Computed values

r2SCAN predicts that MgCo4Al8 [I4/mmm] has a magnitude of C_Q(Co) of 56.7 MHz and a highest Co NQR frequency of 11.3 MHz.

r2SCAN+rVV10 gives FrSH [I4/m] a magnitude of C_Q(S) of 29.5 MHz and a highest S NQR frequency of 14.7 MHz.

r2SCAN+rVV10 gives RbI2Br [Pnma] a magnitude of C_Q(Br) of 227 MHz and a highest Br NQR frequency of 114 MHz.

r2SCAN predicts that Ni6PdAl [P4/mmm] has a magnitude of C_Q(Al) of 1.19 MHz and a highest Al NQR frequency of 0.356 MHz.

r2SCAN gives KBrO4 [Pnma] a magnitude of C_Q(Br) of 7.05 MHz and a highest Br NQR frequency of 3.59 MHz.

r2SCAN gives KMg2Cl5 [Cmcm] a magnitude of C_Q(Mg) of 5.49 MHz and a highest Mg NQR frequency of 1.60 MHz.

r2SCAN predicts that Ba2Pd2Sn [Fdd2] has a magnitude of C_Q(Pd) of 204 MHz, a highest Pd NQR frequency of 57.4 MHz, an electric field gradient V_zz at Sn of -5.39 ×10²¹ V/m² and an asymmetry parameter of the electric field gradient at Sn of 0.23.

r2SCAN+rVV10 predicts that C28H32Cl2MnN8O2 [P-1] has a magnitude of C_Q(O) of 8.41 MHz, a highest O NQR frequency of 2.35 MHz, an electric field gradient V_zz at Cl of 2.42 ×10²¹ V/m², an asymmetry parameter of the electric field gradient at Cl of 0.35, a magnitude of C_Q(Cl) of 4.79 MHz and a highest Cl NQR frequency of 2.44 MHz.